revPBE run on anatase TiO₂ (#141), uniaxial strain ∥ [001]: +2%, transverse dimensions constant finished: lowest optical phonon at the zone centre (negative if imaginary) = 75.38 cm⁻¹
revPBE+D3(BJ) run on orthorhombic SnZnPAs (#25) finished: lowest optical phonon at the zone centre (negative if imaginary) = 56.53 cm⁻¹
PBE run on hexagonal TlScS₂ (#194), +2.4% (101̄0) biaxial strain finished: lowest optical phonon at the zone centre (negative if imaginary) = 26.49 cm⁻¹, mean electronic relative permittivity = 8.524, long-wavelength refractive index (mean over directions) = 2.920
PET-MAD-S 1.6 (machine-learned potential) run on hexagonal ordered W₀.₅Mo₀.₅N (#187) finished: lowest optical phonon at the zone centre (negative if imaginary) = 92.40 cm⁻¹
PBEsol run on cubic SnO₂ (#227) finished: lowest optical phonon at the zone centre (negative if imaginary) = -124.7 cm⁻¹, mean electronic relative permittivity = 2.703 [expt.: SnO2 (rutile, P42/mnm): electronic permittivity = 3.92 (low temperature)]
PBEsol run on monoclinic InCu₂ScO₄ (#10) finished: lowest optical phonon at the zone centre (negative if imaginary) = 39.58 cm⁻¹
PBEsol run on HgMgSe2 (P3m1) finished: lowest optical phonon at the zone centre (negative if imaginary) = 32.30 cm⁻¹
PBE+D3(BJ) run on Bi2Sb2Se3Te3 (Cm), at 3 GPa finished: lowest optical phonon at the zone centre (negative if imaginary) = 34.67 cm⁻¹
r2SCAN run on cubic Ga₂PdLi (#225) finished: lowest optical phonon at the zone centre (negative if imaginary) = 143.4 cm⁻¹
MACE-MPA-0 (machine-learned potential) run on Sb2GaAs3 (I-4m2) finished: lowest optical phonon at the zone centre (negative if imaginary) = -34.20 cm⁻¹
PET-OMat-S (machine-learned potential) run on cubic Ga₆CrLaLu (#216) finished: lowest optical phonon at the zone centre (negative if imaginary) = 58.16 cm⁻¹
MACE-MPA-0 (machine-learned potential) run on cubic V₃TaC₄ (#221) finished: lowest optical phonon at the zone centre (negative if imaginary) = 146.1 cm⁻¹
PBE run on hexagonal Sc₂Ca₂CAs₂ (#187), ε_[0001] = +1.2%, uniaxial finished: lowest optical phonon at the zone centre (negative if imaginary) = 74.76 cm⁻¹
r2SCAN run on rhombohedral GaBN₂ (#160) finished: lowest optical phonon at the zone centre (negative if imaginary) = 271.4 cm⁻¹
PBE run on defect chalcopyrite Ga₂ZnSe₄, +2% (001) biaxial strain finished: lowest optical phonon at the zone centre (negative if imaginary) = 77.26 cm⁻¹, mean electronic relative permittivity = 7.631, long-wavelength refractive index (mean over directions) = 2.763
r²SCAN+rVV10 run on tetragonal CaPd₅Se (#123) finished: lowest optical phonon at the zone centre (negative if imaginary) = 86.52 cm⁻¹